Calculated properties

[GGA-PBE] CsRbAu2 (space group P-62m): magnetic moment per atom = 0.00 μB/atom
[r2SCAN meta-GGA] Pt4TmNa (space group F-43m, no. 216) (remark: 4f moments left out): magnetic moment per atom = 0.00 μB/atom
[r2SCAN meta-GGA] NpSeS (space group Cmcm, no. 63) (remark: the magnetic order is undecided): magnetic moment per atom = 1.25 μB/atom
[HSE06 hybrid DFT] SnMgSr (space group Pnma, no. 62): magnetic moment per atom = 0.00 μB/atom
[r2SCAN meta-GGA] Al2BiGdO6 (space group R3, no. 146) (remark: the magnetic order is undecided): magnetic moment per atom = 0.70 μB/atom
[r²SCAN+rVV10] LuCaRbSe3 (space group P3m1, no. 156): magnetic moment per atom = 0.00 μB/atom
[r2SCAN meta-GGA] PrFeCo3Si4 (space group I4/mmm) (remark: 4f moments left out): magnetic moment per atom = 0.14 μB/atom
[r²SCAN+rVV10] CuGdKI5 (space group C2/c, no. 15): magnetic moment per atom = 0.88 μB/atom
[r2SCAN meta-GGA] ScNaSe2 (space group P3m1, no. 156): magnetic moment per atom = 0.00 μB/atom
[r2SCAN meta-GGA] CaNb2O4 (space group Pnnm): magnetic moment per atom = 0.00 μB/atom
[r2SCAN meta-GGA] BeP3 (space group I-42d, no. 122): magnetic moment per atom = 0.00 μB/atom
[r²SCAN+U] MnCuLiO4 (space group Imma, no. 74): magnetic moment per atom = 0.14 μB/atom